DFT results

formula & space group & functional & result \\
\hline
In8 La3 Ni3 & C2/m, monoclinic & r²SCAN & average Bader volume per La atom 23.5 Å³; average Bader volume per Ni atom 17.9 Å³; average Bader volume per In atom 24.5 Å³ \\
BCAO & P-1, triclinic & r2SCAN+U & average cobalt spin moment with its induced spin polarisation included 3 μB \\
La4 Ru1 Zn1 & F-43m, cubic & r²SCAN & imaginary part of the interband dielectric function at 3 eV 13; imaginary part of the interband dielectric function at 5 eV 5.7 \\
B4 Mn2 V1 & Immm, orthorhombic & r²SCAN & G 221 GPa; E 516 GPa; negative ratio of transverse to axial strain 0.16; volumetric mass density 5.94 g/cc; bulk modulus B 255 GPa; elastic anisotropy index Aᵁ 0.08 \\